Computed values

We ran PW91 on ordered PtS0.5Se1.5 [P1, triclinic] (remark: doubtful: it includes the strain energy of another functional's geometry) and found that its E − E(Pm ordering) is -0.236 meV per atom.